With HSE06, with r2SCAN's spin-orbit correction, we obtain for Na₂PtSe₂ in Cmc2₁ a theoretical band gap in the cell of 1.82 eV.

Calculations on BeZnSi₂P₄ in I4̄ with HSE06, without spin-orbit coupling yield a theoretical band gap in the cell of 1.95 eV.

Calculations on Ba₃(AsO₄)₂ in R3̄m with HSE06, with r2SCAN's spin-orbit correction yield a theoretical band gap in the cell of 6.27 eV.

Calculations on stannite Cu₂ZnSiTe₄ in I4̄2m with HSE06, with r2SCAN's spin-orbit correction yield a theoretical band gap in the cell of 0.87 eV. In experiments on it, the band gap is 1.47 eV (tetragonal).

Calculations on Zn₂SiTe₄ in I4̄ (light: 520, lifetime: 1, gap: HSE06, bands: semilocal) with HSE06, with r2SCAN's spin-orbit correction yield a theoretical band gap in the cell of 1.35 eV.

Calculations on InGeSe in R-3m with HSE06, with r2SCAN's spin-orbit correction yield a theoretical band gap in the cell of 0.73 eV.

With HSE06, with r2SCAN's spin-orbit correction, we obtain for ordered Cd₀.₅Zn₀.₅Te in I4̄2d a theoretical band gap in the cell of 1.55 eV.

With HSE06, without spin-orbit coupling, we obtain for Mg₂ZnS₃ in Cc a theoretical band gap in the cell of 4.14 eV.

With HSE06, with r2SCAN's spin-orbit correction, we obtain for ScGa3S6 in R3 a theoretical band gap in the cell of 1.97 eV.

Calculations on Mg4ZnSe5 in R3m with HSE06, with r2SCAN's spin-orbit correction yield a theoretical band gap in the cell of 3.05 eV.

Calculations on TlYTe4 in P4/nbm with HSE06, with r2SCAN's spin-orbit correction yield a theoretical band gap in the cell of 0.44 eV.

Calculations on ordered Hg₀.₂Cd₀.₈S in R3m with HSE06, with r2SCAN's spin-orbit correction yield a theoretical band gap in the cell of 1.55 eV.

With HSE06, with r2SCAN's spin-orbit correction, we obtain for AgMgGaSe₃ in C222₁ (light: 520, lifetime: 1, gap: HSE06, bands: semilocal) a theoretical band gap in the cell of 2.01 eV.

With HSE06, with r2SCAN's spin-orbit correction, we obtain for ZnTe in F-43m a theoretical band gap in the cell of 2.05 eV. Measurements on ZnTe (F-43m) find a band gap of 2.3 eV (300 K).

Calculations on Ti₂SnO₆ in Pbcn (light: sun, lifetime: 1, gap: HSE06, bands: semilocal) with HSE06, with r2SCAN's spin-orbit correction yield a theoretical band gap in the cell of 4.25 eV.

With HSE06, with r2SCAN's spin-orbit correction, we obtain for LiPbCl3 in R3c a theoretical band gap in the cell of 4.19 eV.

With HSE06, with r2SCAN's spin-orbit correction, we obtain for ordered Sb₂Se₀.₇₅S₂.₂₅ in P1̄ a theoretical band gap in the cell of 1.63 eV.

Calculations on monoclinic NiP2 in C2/c with HSE06, without spin-orbit coupling yield a theoretical band gap in the cell of 1.08 eV. In experiments on it, the optical gap is 0.73 eV (300 K, direct).

Calculations on Ag₂HgSiTeS₃ in Cm with HSE06, with r2SCAN's spin-orbit correction yield a theoretical band gap in the cell of 1.09 eV.

With HSE06, with r2SCAN's spin-orbit correction, we obtain for ZnSiAsP in I2₁2₁2₁ a theoretical band gap in the cell of 1.76 eV.

With HSE06, with r2SCAN's spin-orbit correction, we obtain for Rb₂S₃ in Cmc2₁ a theoretical band gap in the cell of 2.39 eV.

Calculations on Cd3BeTe4 in P-43m with HSE06, with r2SCAN's spin-orbit correction yield a theoretical band gap in the cell of 1.84 eV.

With HSE06, with r2SCAN's spin-orbit correction and a shift set by hand, we obtain for Ca8As5Br in I-4 (light: lamp, lifetime: 1, gap: HSE06, bands: semilocal, shift: -0.47) (remark: with an input set by hand) a theoretical band gap in the cell of 1.58 eV.

Calculations on chalcopyrite CdSiAs₂ in I4̄2d (light: lamp, lifetime: 1, gap: G0W0, bands: semilocal) with G₀W₀@r2SCAN, with r2SCAN's spin-orbit correction yield a theoretical band gap in the cell of 1.45 eV. In the lab, it shows a band gap of 1.6 eV.